## monoclinic Bi (space group No. 12)
r2SCAN+rVV10 results
mass per unit volume: 10.45 g/cm³
energy above the lowest-energy combination of other phases: 67 meV per atom
E_coh per atom: 2.46 eV atom⁻¹
Fermi-level density of states: 0.51 per eV per atom
observed: Bi (R-3m): density = 9.78 g/cm³, cohesive energy = 210 kJ/mol (atomization enthalpy at 0 K)

## TaAu4 (space group I4/m)
r2SCAN meta-GGA results
shear elastic modulus: 25 GPa
modulus of elasticity: 72 GPa

## orthorhombic Be2MgTe3 (space group No. 36)
r2SCAN+rVV10 results
pressure derivative of the average refractive index (dn/dP): 6.25 10⁻³ per GPa
stress-optical constant C_max: 13.5 per TPa
maximum acousto-optic figure of merit M_2 for longitudinal waves: 3.17 10⁻¹⁵ s³/kg
maximum Brillouin figure of merit n⁷p²/(ρv): 173.5 10⁻⁹ m² s/kg

## tetragonal MoFeBa3O7 (space group No. 107)
r2SCAN+U results
V/N: 14.9 A^3/atom